Calculated properties

crystal, symmetry, system, functional, remark, result
Cr3B4, Immm, "(100) surface, 5.8 Å film", DFT (PBE), doubtful, nearest-neighbor distance averaged over all atoms 1.897 angstrom; slab thickness d between the centres of the outermost atoms 4.619 angstrom; shortest interatomic distance 1.716 angstrom
orthorhombic zinc silicon nitride, Pna2₁, "(100) surface, 13.1 Å film", DFT (PBEsol), -, nearest-neighbor distance averaged over all atoms 1.775 angstrom; slab thickness d between the centres of the outermost atoms 11.61 angstrom; shortest interatomic distance 1.645 angstrom
ordered Sc₀.₆Al₀.₄N, I4/mmm, "(110) surface, 6.5 Å film", DFT (PBEsol), -, nearest-neighbor distance averaged over all atoms 2.061 angstrom; slab thickness d between the centres of the outermost atoms 4.392 angstrom; shortest interatomic distance 1.948 angstrom
BAlAsSb, R3m, "(11-20) surface, 3.8 Å film", DFT (PBEsol), -, nearest-neighbor distance averaged over all atoms 2.156 angstrom; slab thickness d between the centres of the outermost atoms 2.597 angstrom; shortest interatomic distance 2.021 angstrom
ferroelectric orthorhombic zirconium oxide, -, "(100) surface, 10.5 Å film", DFT (r2SCAN), -, nearest-neighbor distance averaged over all atoms 2.034 angstrom; slab thickness d between the centres of the outermost atoms 9.854 angstrom; shortest interatomic distance 2.025 angstrom
CoNiB, Fmmm, "(110) surface, 5.3 Å film", DFT (PBEsol), -, nearest-neighbor distance averaged over all atoms 2.017 angstrom; slab thickness d between the centres of the outermost atoms 4.611 angstrom; shortest interatomic distance 1.985 angstrom
LiFeP, P4/nmm, "(100) surface, 7.3 Å film", DFT (PBEsol), doubtful, nearest-neighbor distance averaged over all atoms 2.297 angstrom; slab thickness d between the centres of the outermost atoms 5.489 angstrom; shortest interatomic distance 2.118 angstrom
Ta3Mo3N4, P4mm, "(110) surface, 8.5 Å film", DFT (PBEsol), -, nearest-neighbor distance averaged over all atoms 2.081 angstrom; slab thickness d between the centres of the outermost atoms 6.777 angstrom; shortest interatomic distance 2.006 angstrom
indium monobismuthide, -, "slab model of the (100) surface, about 12 Å thick, with As for the outermost Bi", DFT (PBE), -, nearest-neighbor distance averaged over all atoms 2.914 angstrom; geometric thickness (center to center of the outermost atoms) 9.444 angstrom; first-neighbor distance from a substitutional site to the film's host atoms 2.758 angstrom
InGa₂PAs₂, P3m1, "(112̄0) surface, 6.1 Å film", DFT (PBEsol), -, nearest-neighbor distance averaged over all atoms 2.426 angstrom; slab thickness d between the centres of the outermost atoms 4.881 angstrom; shortest interatomic distance 2.323 angstrom
MnAu₂Al, Fm3̄m, "(110) surface, 4.5 Å film", DFT (PBE), -, nearest-neighbor distance averaged over all atoms 2.732 angstrom; slab thickness d between the centres of the outermost atoms 2.394 angstrom; shortest interatomic distance 2.709 angstrom
VSn₂S₃Se₃, Cm, "2D sheet, 2 layers", PBE+D3(BJ), -, nearest-neighbor distance averaged over all atoms 2.513 angstrom; geometric thickness (center to center of the outermost atoms) 9.133 angstrom; average layer-to-layer distance 5.746 angstrom